At the DFT (r2SCAN) level, the point defect Fe_Pt (5-fold site) in GaPt₂CaSi (Cmme, orthorhombic) (1 in 12) shows a unit-cell parameter a of 5.865 angstrom, a b-axis lattice constant of 5.936 angstrom, a lattice constant c of 10.28 angstrom, a mean distance between the dopant and its 5 nearest neighbours of 2.460 angstrom and a relative change in volume per atom of -0.383 %.
According to DFT (r2SCAN), Pt substituting for Ag in Pd5Au4Ag2 (P-1) (1 in 6) has a unit-cell parameter a of 4.910 angstrom, a b-axis lattice constant of 4.936 angstrom, a lattice constant c of 7.486 angstrom, a mean distance between the dopant and its 12 nearest neighbours of 2.827 angstrom and a relative change in volume per atom of -0.352 %.